Compound & Space group & Case & Method & Density of states within about 0.2 eV of the Fermi level [states/eV per atom] \\
\hline
ZrTiGe2Si2 & C2 & (100) surface, 4.4 Å film & LDA & 0.606 \\
face-centered cubic gold & - & (111) face, 4.7 Å film & PBEsol & 0.312 \\